compound & space group & system & method & ionisation energy [eV] \\
\hline
PoSe3 & P-3m1 & (0001) facet & r²SCAN+rVV10 & 6.1 \\
NiLiAsO4 & P2/c & (10-2) facet & r²SCAN+U & 6.7 \\
2H-WTe2 & - & (0001) facet & r²SCAN+rVV10 & 4.9 \\
BeAl4Te7 & P21 & (20-1) surface & r²SCAN & 5.5 \\